compound, symmetry, case, theory, remark, result
iron adatom on tungsten (211), -, -, transition-state theory on r²SCAN+rVV10 with PBEsol's prefactor, this method missed its lab check on barriers; the slab's magnetism may be an artefact, rate per path of hopping in the second easiest direction (25 °C) 1e-15 s⁻¹; rate per path of hopping in the second easiest direction (100 °C) 3.4e-10 s⁻¹; rate per path of hopping in the second easiest direction (250 °C) 0.00068 s⁻¹; rate per path of hopping in the second easiest direction (400 °C) 2.1 s⁻¹
Si2Cl6 adsorbed on Co/Si-terminated CoSi(100) precovered with 1.9 (Cp) per nm², -, 1.56 nm² cell, rev-vdW-DF2, -, shortest bond from adsorbate Si to surface Co 2.27 Å; shortest bond from adsorbate Cl to surface Co 2.30 Å; longest Cl-Si bond length within the adsorbate 2.44 Å; Si-Si bond length within the adsorbate 2.38 Å
"one HF molecule on free-standing graphene with a 16-atom hole (four rings, fused as in pyrene) whose 10 rim atoms are replaced by O", -, -, rev-vdW-DF2 on r²SCAN+rVV10 geometries, r2SCAN+rVV10 missed its lab check on the few such cases measured, "adsorption energy (in its physisorption well, negative if bound) -0.198 eV"
activated complex in the gas-phase protolytic reaction between Mo(CH2CHCH2)4 and HCOOH that yields Mo(CH2CHCH2)3(HCOO) and CH3CHCH2, -, singlet path, ωB97X-D3(BJ), -, Mo-C distance (breaking bond) 2.54 Å; Mo-C Mayer bond order (breaking bond) 0.55; H-O distance (breaking bond) 1.22 Å; H-O Mayer bond order (breaking bond) 0.49; Mo-O distance (forming bond) 2.26 Å; Mo-O Mayer bond order (forming bond) 0.33
gallium phosphide (GaP), -, "Ru atom occupying a Ga lattice site (RuGa), charge -1, spin 1, about C3v symmetry, nucleus: Ga with 4 P at 2.37 to 2.38 Å, 3.84 Å from the atom with the most spin, mean of 3 alike", r²SCAN on HSE06 geometries, the ground state is unsure, net spin on the atom (in its Voronoi cell) 0.021 electrons
CoCp(CO)2 adsorbed on Si-terminated CoSi2(111) precovered with 6.1 Co per nm², -, 1.49 nm² cell, r²SCAN+rVV10//rev-vdW-DF2, the same calculation in rev-vdW-DF2 missed its lab check on clean surfaces; may include the slab's own magnetism; an adsorbed state may be short-lived; it may split as it lands, adsorption energy (negative if bound) -2.96 eV; change in adsorption energy from the clean surface (positive if weaker) -1.33 eV
C interstitial near the Al2O3/4H-SiC(0001) interface, -, "3.6 Å into the 4H-SiC from interface 2, the C face, (000-1), of 4H-SiC against Al2O3, bonded to 1 C + 3 Si at charge +2, bonded to 1 C + 3 Si at charge -2", HSE, one site in one model; includes a wider rearrangement of the stack; not converged with the cell's size; this method missed its lab check, effective correlation energy U (charge +1) -0.41 eV; effective correlation energy U (charge 0) 1.07 eV; effective correlation energy U (charge -1) 0.46 eV
O interstitial near the SiO2–Si(001) interface, -, "0.1 Å into the amorphous SiO2 from interface 1, bonded to 2 Si at charge 0", HISS, one site in one model; shallow levels aren't counted, stable charge across the gap of Si 0.00 e
"bare NiSi(010), in the setting Pnma, whose b is the shortest axis", -, "surface Ni atom (bonded to 6 Si, and to Ru of the adsorbate; 1.3 Å below the adsorbate-free surface's top heavy atom) beside intact adsorbed Ru(EtCp)2, coverage 0.44 per nm²", PBEsol ΔSCF on r²SCAN+rVV10 geometries, "its lab check passed, but had no case like this; the thin slab distorts; the surface is metastable, as it has a lower form; partly dissociated, with a bond stretched by over 18%; its calibration, in a metal, may not carry over", "core-level Ni 2p3/2 binding energy (from the Fermi level, calibrated to one measured line) 853.33 eV"
Ru(CH2CHCHCH2)(PhEt) adsorbed on Ru(10-15) precovered with 11.8 H per nm², -, "1.69 nm² cell, PhEt: ethylbenzene", optB88-vdW//rev-vdW-DF2, "the same calculation in rev-vdW-DF2 missed its lab check on clean surfaces; an adsorbate's ring lies on the surface, and has nearly left its metal", adsorption energy (negative if bound) -2.82 eV; change in adsorption energy from the clean surface (positive if weaker) 1.62 eV
HfF4(-111), -, "reaction Hf* + F* + Ga(NMe2)3(g) → Hf(NMe2)* + GaF(NMe2)2(g) at a top Hf atom (originally bonded to 6 F), 1.78 nm² cell", ωB97M-V//r²SCAN+rVV10, not checked against measurements, reaction energy of the ligand's uptake 0.04 eV
one nitrogen atom introduced into the amorphous W2C structure, -, "mean over cells, without zero-point energy", r²SCAN, "not checked against measurements; a most stable site has a host atom moved to another place, and a lower one may have been missed; a learned potential made the glass", "solution energy at the most stable site (per atom, from N2 gas) -1.19 eV"
TaN, P-62m, "S migration by the interstitial mechanism, at rest S takes a site of N and pushes that atom out, in the fastest direction, along [001]", r²SCAN + harmonic transition-state theory, "not checked against measurements; the small cell strains the interstitial, raising its energy; the small cell strains the saddle, raising its energy; one saddle of the network is mostly a move of host atoms, with an assumed prefactor; a lower path may have been missed; most of the impurity would be trapped at vacancies, so a measured diffusivity would be lower", log10 of the diffusivity in m²/s (100 °C) -70.4; log10 of the diffusivity in m²/s (400 °C) -42.3; log10 of the diffusivity in m²/s (800 °C) -29.2; activation energy of diffusion (Arrhenius slope at 400 °C) 4.67 eV; log10 of the diffusion prefactor D0 in m²/s (400 °C) -7.3
sapphire (Al2O3), -, "Zn–Ca defect pair (ZnAl–CaAl), in its lowest form at each charge", DD-r²SCAN, not checked against measurements, transition level above valence band (0/-1) 2.20 eV; pressure coefficient of the transition level's height above the valence band (0/-1) -5 meV/GPa; pressure coefficient of the transition level's depth below the conduction band (0/-1) 55 meV/GPa
low quartz (SiO2), -, "Zr–C defect pair (ZrSi–CSi), charge +1, spin 1/2, about C1 symmetry, nucleus: Zr with 4 O at 1.90 to 2.07 Å, part of the defect, 2.98 Å from the atom with the most spin", r²SCAN on HSE06 geometries, the isotropic part is numerically unsure by about 3 MHz; the isotropic part lacks core polarization; in a test radical the isotropic part was over 25% off the all-electron value, isotropic ⁹¹Zr hyperfine coupling a 0.76 MHz
orthorhombic perovskite PbZrO3, Pbam, Cr atom occupying a Zr lattice site (CrZr), r²SCAN with HSE06 band edges, less sure for a partly filled d or f shell; a charge may not be stable; the host's gap is unsure; this method missed its lab check, transition level above valence band (+2/+1) 0.87 eV; transition level below conduction band (+2/+1) 2.98 eV; transition level above valence band (+1/0) 1.04 eV; transition level below conduction band (+1/0) 2.81 eV; transition level above valence band (0/-1) 1.22 eV; transition level below conduction band (0/-1) 2.63 eV